Computed values

GaAlSc$_2$O$_6$ (space group R3, rhombohedral) | PW91 (remark: doubtful: it includes the strain energy of another functional's geometry) | mixing energy relative to Al$_3$GaO$_6$ and Sc$_3$GaO$_6$ in the R3 structure 18.91 meV per atom
TiO$_2$ (space group Pnma, orthorhombic) | DFT-HSE06 | theoretical bandgap 4.71 eV; vs measured: TiO2 (anatase, I41/amd): band gap 3.2 eV (bulk value)
GaIn$_2$PAs$_2$ (space group Imm2, orthorhombic) | DFT-PBE | formation energy per atom -0.26 eV/atom
6H-SiC, P$_\text{Si}$ center (site 1 of 3), sublattice concentration 1/24 | HSE06+D3(BJ) (remark: doubtful) | net spin magnetisation per cell 0.500 Bohr magnetons | maximum site-projected spin moment 0.006 Bohr magnetons